{"formula": "aqueous [Hg(NH3)2(H2O)2]²⁺", "case": "seesaw, singlet", "xc": "B3LYP-D4/C-PCM with 12 explicit outer waters", "mean bond length from Hg to ammonia [Å]": 2.106, "mean bond length from Hg to water [Å]": 2.739, "number of hydrogen bonds donated to the outer waters": 8, "number of hydrogen bonds accepted from the outer waters": 1}